According to LDA, BaCaTe$_2$ (space group P4/mmm) has an E$_f$ of -1.6 eV atom⁻¹. At the SevenNet-0 (machine-learned potential) level, Lu4CO3 (space group Cmmm) shows an E$_f$ of -2.4 eV atom⁻¹. According to AM05, Ca$_2$SrTe$_4$Y (space group P2/m) (remark: doubtful: it includes the strain energy of another functional's geometry) has an E$_f$ of -1.5 eV atom⁻¹. According to LDA, MoO$_8$RuW (space group Cm) (remark: doubtful: it includes the strain energy of another functional's geometry) has an E$_f$ of -2.1 eV atom⁻¹. At the LDA level, BaMn$_2$O$_8$ (space group P$\bar{3}$m1) (remark: doubtful: it includes the strain energy of another functional's geometry) shows an E$_f$ of -1.9 eV atom⁻¹. According to vdW-DF, GeHgNa$_2$S$_4$ (space group I$\bar{4}$2m) has an E$_f$ of -0.9 eV atom⁻¹. At the MACE-MPA-0 (machine-learned potential) level, FePt$_5$ (space group P4/mmm) shows an E$_f$ of -0.1 eV atom⁻¹. At the MACE-MPA-0 (machine-learned potential) level, AgIn$_4$Ni (space group P4/mmm) shows an E$_f$ of 0.0 eV atom⁻¹. At the r2SCAN level, Cu2MgGeSe4 (space group I-4) shows an E$_f$ of -0.6 eV atom⁻¹. According to SevenNet-0 (machine-learned potential), Mo$_2$Se$_6$W (space group C2/m) (remark: doubtful: it includes the strain energy of another functional's geometry) has an E$_f$ of -0.6 eV atom⁻¹. According to HSE06, As$_4$In$_5$Sb (space group R$\bar{3}$m) (remark: doubtful: it includes the strain energy of another functional's geometry) has an E$_f$ of -0.1 eV atom⁻¹. At the optB88-vdW level, Cu$_2$Lu$_2$S$_5$ (space group P4$_2$/m) (remark: doubtful: it includes the strain energy of another functional's geometry) shows an E$_f$ of -1.3 eV atom⁻¹. At the PET-MAD-S 1.6 (machine-learned potential) level, Hg$_2$Pb$_2$SSe$_3$ (space group P3m1) shows an E$_f$ of -0.3 eV atom⁻¹. At the r2SCAN+rVV10 level, Br$_4$GeLi$_2$ (space group I4/mmm) shows an E$_f$ of -1.2 eV atom⁻¹. According to PET-MAD-S 1.6 (machine-learned potential), Br$_6$Cs$_2$MgPd (space group I4/mmm) has an E$_f$ of -1.6 eV atom⁻¹. According to r2SCAN, As$_3$B$_2$Ga$_2$Sb (space group P3m1) has an E$_f$ of 0.1 eV atom⁻¹.